Calculated properties

HISS gives a thin film exposing the (110) face of Al2Ru3W (approx. thickness: 8 Å, orientation: {110} (parent cubic basis)) a vacuum work function of 4.98 eV.
BLYP predicts that neutral H at an interstitial site (H(i)) in Mo2Ta3 (I4/mmm) (supercell size: 25 atoms) has a DOS within ~0.4 eV of EF of 0.778 states/eV per atom.